Computed values

Within PBEsol on HSE06 geometries, a Rh interstitial defect in hexagonal GaN (charge +2, spin 1/2, about Cs symmetry, nucleus: Ga with 4 N at 1.94 Å, 4.19 Å from the atom with the most spin) is found to have a ⁶⁹Ga quadrupole coupling constant of 12.0 MHz and a Voronoi spin population of the atom of 0.029 electrons.

The Zn-Ca pair (Zn_Ga–Ca_Ga) in β-Ga2O3 [C2/m, monoclinic] (charge -1, spin 1/2, on the Ga site with 4 O at a mean 1.84 Å and the Ga site with 6 O at a mean 2.00 Å, about C1 symmetry, nucleus: Ga with 4 O at 1.81 to 1.86 Å, 1.86 Å from the atom with the most spin) was studied in DFT-HSE06, where its ⁶⁹Ga quadrupole coupling constant equals 29.1 MHz, its η_EFG equals 0.87, its Voronoi spin population of the atom equals -0.005 electrons, its s contribution to the site's PAW-sphere spin magnetisation equals -0.005 electrons, its l = 1 component of the spin population in the atom's PAW sphere equals -0.010 electrons and its d-orbital spin population in the atom's PAW sphere equals 0.005 electrons.